Within PBEsol, a neutral vacant Si site (VSi) (site 4 of 10) in Ge2Si5 (R3m) (42-atom host supercell) is found to have an avg. 1NN radial relaxation around the defect (+ outward, − inward) of -0.454 Å and a greatest distance moved by any host atom of 0.990 Å.